[PBEsol] Si(001)-2×1 surface without adsorbates, band of the Ge-Si stretch of SiH2 bonded to Ge and Si (mixed with the motion of the slab's own bonds; one mode per cell) at the reacting site after the step Si2H6(g) → Si2H5* + H* (at the two atoms of one dimer (bare Si and bare Ge)), slab model with a cell area of 2.4 nm² (remark: not checked against measurements; the product may have lower forms; rough, from few k-points): infrared intensity (per cell, summed over both in-plane directions) = 4.9 km/mol
[r2SCAN+rVV10] (101)-oriented alpha-cristobalite SiO2 with 4.9 Q3 Si-OH surface sites per nm², band of the torsion of OH bonded to Si (one mode per cell) at the reacting site before the step O-HfCl3* + NH3 → O-HfCl2(NH2)* + HCl (earlier: HfCl4 binds at O-H and loses Cl as HCl), slab model with a cell area of 1.6 nm² (remark: not checked against measurements): infrared intensity (per cell, field normal to the surface) = 3.4 km/mol